Simulation summary

## Na2Mn2(C2O4)(SO3)2·2H2O [#15]
r2SCAN+U+rVV10 results
b-axis hole effective mass: 14 m₀
hole effective mass along c: 19 m₀

## HgGaCl3 [#4]
r2SCAN+rVV10 results
a-axis hole effective mass: 0.92 m₀
b-axis hole effective mass: 6.0 m₀
out-of-plane hole effective mass (⊥ ab): 30 m₀